formula & space group & theory & largest e$_{33}$ over all crystal orientations [C/m²] & largest d$_{33}$ over all crystal orientations [pC/N] & maximum shear-mode piezoelectric charge coefficient [pC/N] & d$_h$ [pC/N] & minimum principal converse piezoelectric coefficient d with the field along the polar axis [pC/N] & largest thin-film transverse piezoelectric coefficient e31,f [C/m²] \\
\hline
Bi$_2$FeGaO$_6$ & R3 & r²SCAN+U & 5.23 & 143.3 & 281.3 & 28.8 & 5.5 & 7.89 \\